First-principles data

* the reaction BH2OC(CF3)(CHC(CF3)(O))* → hfac* + BH2* on Rh(100), hfac: hexafluoroacetylacetonate: RPBE//rev-vdW-DF2 (remark: not checked against measurements; a lower, chelated state may have been missed) reaction energy (each species adsorbed separately) -0.63 eV